Q: What does rev-vdW-DF2 give for CN adsorbed on Al/Ir-terminated IrAl(110) precovered with 15.6 Al per nm² (1.02 nm² cell) (remark: the surface itself rearranges)?
A: The shortest C-Al distance (adsorbate C, surface Al) is 1.95 Å and the adsorbate C–N bond length is 1.17 Å.

Q: What does rev-vdW-DF2 give for Cp adsorbed on Al-terminated NiAl(100)?
A: The shortest C-Al distance (adsorbate C, surface Al) is 2.04 Å and the d_max(C-C) within the adsorbate is 1.57 Å.

Q: What does rev-vdW-DF2 give for the CH3 adsorbate on the CoAl(110) slab with mixed Al–Co termination and a pre-existing adlayer of 6.6 CO units per nm² (surface cell area 0.91 nm²)?
A: The shortest C-Al distance (adsorbate C, surface Al) is 2.15 Å, the shortest C-Co distance (adsorbate C, surface Co) is 2.22 Å and the maximum C–H bond distance in the adsorbate is 1.12 Å.